(100) Al3PAsSb surface in No. 20, slab thickness = 8.7 Å by r2SCAN+D3(BJ) => E_vac − EF 4.78 eV